Computed values

monoclinic Ce1 K2 Sn1 Te4 (P2/m, #10) by r2SCAN+rVV10 -> density of states at the Fermi energy including spin-orbit interaction 0.60 per eV per atom
orthorhombic Ge3 V12 W1 (Pmmm, #47) by r2SCAN -> density of states at the Fermi energy including spin-orbit interaction 0.99 per eV per atom
Sc2Au8Zn (Immm) by r2SCAN -> density of states at the Fermi energy including spin-orbit interaction 0.35 per eV per atom
monoclinic Au12 In5 Si2 (C2/m, #12) by r2SCAN -> density of states at the Fermi energy including spin-orbit interaction 0.23 per eV per atom
rhombohedral Mo3 Sb2 Ti3 (R32, #155) by r2SCAN -> density of states at the Fermi energy including spin-orbit interaction 0.48 per eV per atom
orthorhombic Ga1 Pt1 Sc1 Y1 (Amm2, #38) by r2SCAN -> density of states at the Fermi energy including spin-orbit interaction 0.64 per eV per atom
tetragonal Ge1 O1 Rh1 U1 (P4/nmm, #129) by r2SCAN -> density of states at the Fermi energy including spin-orbit interaction 0.61 per eV per atom
triclinic Co2 Ir5 Ru2 (P-1, #2) by r2SCAN -> density of states at the Fermi energy including spin-orbit interaction 1.06 per eV per atom, atomization energy per atom with SOC 5.90 eV per atom
RhIr4Ga5 (P4/mmm) by r2SCAN -> density of states at the Fermi energy including spin-orbit interaction 0.26 per eV per atom
orthorhombic Nb2 Sb1 Ta1 (Ama2, #40) by r2SCAN -> density of states at the Fermi energy including spin-orbit interaction 0.30 per eV per atom
trigonal Au1 Ba6 Ir2 (P-31m, #162) by r2SCAN -> density of states at the Fermi energy including spin-orbit interaction 0.62 per eV per atom
Gd3Mg3Hg2Zn (P-62m) by r2SCAN -> density of states at the Fermi energy including spin-orbit interaction 0.53 per eV per atom
Mn2NiAuN (P4/mmm) by r2SCAN -> density of states at the Fermi energy including spin-orbit interaction 0.40 per eV per atom
monoclinic Bi1 C4 Ti8 (C2/m, #12) by r2SCAN -> density of states at the Fermi energy including spin-orbit interaction 0.51 per eV per atom
hexagonal B6 Ir9 La2 (P6/mmm, #191) by r2SCAN -> density of states at the Fermi energy including spin-orbit interaction 0.20 per eV per atom, atomization energy per atom with SOC 6.66 eV per atom
monoclinic Cu1 Pd4 Sb1 (C2/m, #12) by r2SCAN -> density of states at the Fermi energy including spin-orbit interaction 0.39 per eV per atom